Calculated properties

Crystal; Case; Theory; Remark; Result
cyclo[C(CH2CH3)(SiI2)CHCHCHCH] adsorbed on Ni/Si-terminated NiSi(111); -; optB88-vdW//rev-vdW-DF2; the same calculation in rev-vdW-DF2 missed its lab check; ΔE_form (ref. CH4(g), SiH4(g), HI(g), H2(g)) 2.96 eV
O vacancy near the amorphous SiO2/amorphous InGaZnO4 interface (model 2); 4.4 Å from interface 2 in a-InGaZnO4, coordinated by 1 Ga, 1 In and 1 Zn, EF at the a-InGaZnO4 VBM, chemical potential referenced to O2 molecules; HSE; "one site in one model; the defect moves or rebonds away from this site; not converged with the cell's size; a lower structure may be missing; not checked against measurements"; formation energy (q = +2) -3.04 eV
interstitially incorporated O2 molecule in amorphous indium-zinc oxide (In:Zn molar ratio of 1:2); at a site beside a void where it rests at charge 0 as a triplet O2 molecule, with O bonded to In at 2.52 Å, In at 2.55 Å, and O bonded to Zn at 2.49 Å, Fermi level at the conduction band minimum, against O2 gas; DD-PBE0; "a learned potential made the glass; not checked against measurements, and a related check on crystals missed; without dispersion; one site in one model"; "defect formation energy, q = 0 1.76 eV; defect formation energy, q = -1 0.68 eV"
acac adsorbed on Al-terminated θ-CuAl2(001); acac: acetylacetonate; r2SCAN+rVV10//rev-vdW-DF2; "the same calculation in rev-vdW-DF2 missed its lab check; the surface itself rearranges"; formation energy referenced to gas-phase CH4, H2O and H2 3.07 eV
SiI2N(C(CH3)(NCH3))(CH3) adsorbed on Ru/Si-terminated CsCl-type RuSi(110); -; optB88-vdW//rev-vdW-DF2; the same calculation in rev-vdW-DF2 missed its lab check; formation energy referenced to gas-phase CH4, NH3, SiH4, HI and H2 -0.22 eV
CH3CHCHCH2 adsorbed on the Ru (10-11) facet; -; rev-vdW-DF2; this method missed its lab check; formation energy relative to CH4(g) and H2(g) 1.81 eV
amorphous gallium zinc oxide (Ga:Zn = 1:5 in atomic ratio) with interstitial oxygen; at a site where it rests at charge 0 as a peroxide ion, with O bonded to Zn at 1.93 Å, Zn at 1.95 Å, and O bonded to Zn at 1.95 Å, Ga at 1.98 Å, Fermi level at the conduction band minimum, against ½O2; r²SCAN; "a learned potential made the glass; not checked against measurements, and a related check on crystals missed; a single hole may be bound too weakly; one site in one model"; defect formation energy, q = -1 -0.06 eV
F interstitial in amorphous In-Ga-Zn-O (In:Ga:Zn = 1:3:6); fluoride site at q = -1, bond lengths F–Zn 1.97 and 2.23 Å, F–In 2.27 Å, EF at the CBM, relative to ½F2; HISS; "a learned potential made the glass; not checked against measurements; one site in one model"; defect formation energy, q = -1 -3.74 eV
CHOH adsorbed on Si-terminated CoSi2(111); -; optB88-vdW//rev-vdW-DF2; the same calculation in rev-vdW-DF2 missed its lab check; formation energy referenced to gas-phase CH4, H2O and H2 1.58 eV
cyclo-CCCH2CH2CH(O)CHCH2CH2 adsorbed on Ir(211); -; optB88-vdW//rev-vdW-DF2; the same calculation in rev-vdW-DF2 missed its lab check; formation energy referenced to gas-phase H2O, CH4 and H2 5.97 eV
CH3C(CH)OH* on Al/Co-terminated CoAl(110); -; RPBE//rev-vdW-DF2; the same calculation in rev-vdW-DF2 missed its lab check; formation energy referenced to gas-phase CH4, H2O and H2 3.61 eV
CH3CHC adsorbed on the N termination of epsilon-TaN(10-11); -; RPBE//rev-vdW-DF2; the same calculation in rev-vdW-DF2 missed its lab check; formation energy relative to CH4(g) and H2(g) 2.70 eV